First-principles data

orthorhombic MgSiN2 (#33)
functional: PBEsol
clamped-ion dielectric permittivity ε(∞): 4.42
lowest Γ-point optical vibrational wavenumber: 212 cm⁻¹
maximum zone-center phonon frequency with LO-TO splitting: 1011 cm⁻¹
Pekar factor 1/ε∞ − 1/ε_0: 0.1129

Cs2SiB4O9 (#5)
functional: r2SCAN
clamped-ion dielectric permittivity ε(∞): 2.48
lowest Γ-point optical vibrational wavenumber: 43 cm⁻¹
maximum zone-center phonon frequency with LO-TO splitting: 1472 cm⁻¹

BaZnO2 (#152)
functional: PBE0
clamped-ion dielectric permittivity ε(∞): 3.58
lowest Γ-point optical vibrational wavenumber: 72 cm⁻¹
maximum zone-center phonon frequency with LO-TO splitting: 632 cm⁻¹

Bi2Si3O9 (P63/m)
functional: r2SCAN
clamped-ion dielectric permittivity ε(∞): 3.39
lowest Γ-point optical vibrational wavenumber: 63 cm⁻¹
maximum zone-center phonon frequency with LO-TO splitting: 1101 cm⁻¹

orthorhombic Sr2ScGaO5
functional: r2SCAN
clamped-ion dielectric permittivity ε(∞): 3.65
lowest Γ-point optical vibrational wavenumber: 89 cm⁻¹
maximum zone-center phonon frequency with LO-TO splitting: 738 cm⁻¹

MgHgSe2 (#31)
functional: r2SCAN
clamped-ion dielectric permittivity ε(∞): 6.72

Ca2GeO4 (Pnma)
functional: r²SCANh
clamped-ion dielectric permittivity ε(∞): 2.89
lowest Γ-point optical vibrational wavenumber: 70 cm⁻¹
maximum zone-center phonon frequency with LO-TO splitting: 825 cm⁻¹

Ca2MnTiO5 (#46)
functional: HSE06, on the structure from r²SCAN+U
clamped-ion dielectric permittivity ε(∞): 4.16

Lu2Zr2O7 (C2/m)
functional: PBE0
clamped-ion dielectric permittivity ε(∞): 3.37
lowest Γ-point optical vibrational wavenumber: 75 cm⁻¹
maximum zone-center phonon frequency with LO-TO splitting: 941 cm⁻¹

TlVO3 (#57)
functional: HSE06
clamped-ion dielectric permittivity ε(∞): 3.78
lowest Γ-point optical vibrational wavenumber: 11 cm⁻¹
maximum zone-center phonon frequency with LO-TO splitting: 1020 cm⁻¹

La2ZnO4 (#62)
functional: r²SCANh
clamped-ion dielectric permittivity ε(∞): 3.65
lowest Γ-point optical vibrational wavenumber: 51 cm⁻¹
maximum zone-center phonon frequency with LO-TO splitting: 683 cm⁻¹

GaV3O9 (C2/m)
functional: r²SCAN+U
clamped-ion dielectric permittivity ε(∞): 5.34
lowest Γ-point optical vibrational wavenumber: 68 cm⁻¹
maximum zone-center phonon frequency with LO-TO splitting: 1073 cm⁻¹
ω_min of the polar optical modes: 68 cm⁻¹
static birefringence: 2.13

Mg2ZnAs2 (#156)
functional: r2SCAN
clamped-ion dielectric permittivity ε(∞): 10.83
lowest Γ-point optical vibrational wavenumber: 93 cm⁻¹
maximum zone-center phonon frequency with LO-TO splitting: 317 cm⁻¹
average frequency ω_avg of the polar lattice vibrations: 140 cm⁻¹

CdZnTe2 (I-42d)
functional: HSEsol
clamped-ion dielectric permittivity ε(∞): 7.35
lowest Γ-point optical vibrational wavenumber: 45 cm⁻¹
maximum zone-center phonon frequency with LO-TO splitting: 200 cm⁻¹

Li5Fe5Cr2O12 (#5)
functional: HSE06, on the structure from r²SCAN+U
clamped-ion dielectric permittivity ε(∞): 5.25

Ti2GeO6 (#136)
functional: r2SCAN
clamped-ion dielectric permittivity ε(∞): 5.96
lowest Γ-point optical vibrational wavenumber: -36 cm⁻¹
maximum zone-center phonon frequency with LO-TO splitting: 815 cm⁻¹

rhombohedral BiFeO3
functional: HSE06, on the structure from r²SCAN+U
clamped-ion dielectric permittivity ε(∞): 6.34

Cu3TaSe4 (#121)
functional: r2SCAN
clamped-ion dielectric permittivity ε(∞): 12.53

AgAl3As2Te2 (P-4m2)
functional: r2SCAN
clamped-ion dielectric permittivity ε(∞): 8.00
lowest Γ-point optical vibrational wavenumber: 33 cm⁻¹
maximum zone-center phonon frequency with LO-TO splitting: 379 cm⁻¹

α-quartz-type BeF2
functional: r²SCAN0
clamped-ion dielectric permittivity ε(∞): 1.75
lowest Γ-point optical vibrational wavenumber: 97 cm⁻¹
maximum zone-center phonon frequency with LO-TO splitting: 1019 cm⁻¹

CdNpO4 (C2/m)
functional: HSE06, on the structure from r²SCAN
clamped-ion dielectric permittivity ε(∞): 5.58

dolomite-type SrSn(BO3)2 (R-3)
functional: r²SCANh
clamped-ion dielectric permittivity ε(∞): 2.93
lowest Γ-point optical vibrational wavenumber: 122 cm⁻¹
maximum zone-center phonon frequency with LO-TO splitting: 1412 cm⁻¹

wolframite-type MgWO4
functional: r²SCANh
clamped-ion dielectric permittivity ε(∞): 3.95
lowest Γ-point optical vibrational wavenumber: 99 cm⁻¹
maximum zone-center phonon frequency with LO-TO splitting: 942 cm⁻¹

Na2TiTeO6 (#146)
functional: r²SCANh
clamped-ion dielectric permittivity ε(∞): 3.41
lowest Γ-point optical vibrational wavenumber: 165 cm⁻¹
maximum zone-center phonon frequency with LO-TO splitting: 765 cm⁻¹

GeO (#19)
functional: r²SCANh
clamped-ion dielectric permittivity ε(∞): 5.99
lowest Γ-point optical vibrational wavenumber: 39 cm⁻¹
maximum zone-center phonon frequency with LO-TO splitting: 680 cm⁻¹

AgCd2F5 (#63)
functional: r²SCAN0
clamped-ion dielectric permittivity ε(∞): 2.28
lowest Γ-point optical vibrational wavenumber: -24 cm⁻¹
maximum zone-center phonon frequency with LO-TO splitting: 466 cm⁻¹

SnMoO4 (#109)
functional: HSEsol
clamped-ion dielectric permittivity ε(∞): 6.91
lowest Γ-point optical vibrational wavenumber: 130 cm⁻¹
maximum zone-center phonon frequency with LO-TO splitting: 777 cm⁻¹

Ba2YBiO6 (#148)
functional: r2SCAN
clamped-ion dielectric permittivity ε(∞): 4.36
lowest Γ-point optical vibrational wavenumber: 19 cm⁻¹
maximum zone-center phonon frequency with LO-TO splitting: 691 cm⁻¹
ω_min of the polar optical modes: 89 cm⁻¹
static birefringence: 0.739

Ba5W2N7 (P-1)
functional: r2SCAN
clamped-ion dielectric permittivity ε(∞): 5.67
lowest Γ-point optical vibrational wavenumber: 54 cm⁻¹
maximum zone-center phonon frequency with LO-TO splitting: 878 cm⁻¹
ω_min of the polar optical modes: 59 cm⁻¹
static birefringence: 0.626

Ag2InBSe4 (#82)
functional: r²SCANh
clamped-ion dielectric permittivity ε(∞): 7.44
lowest Γ-point optical vibrational wavenumber: 21 cm⁻¹
maximum zone-center phonon frequency with LO-TO splitting: 558 cm⁻¹

In3Al5O12 (Ia-3d)
functional: HSE06+D3
clamped-ion dielectric permittivity ε(∞): 3.48
lowest Γ-point optical vibrational wavenumber: 97 cm⁻¹
maximum zone-center phonon frequency with LO-TO splitting: 924 cm⁻¹

Ti2SnO6 (#162)
functional: r2SCAN
clamped-ion dielectric permittivity ε(∞): 5.65
lowest Γ-point optical vibrational wavenumber: -28 cm⁻¹
maximum zone-center phonon frequency with LO-TO splitting: 769 cm⁻¹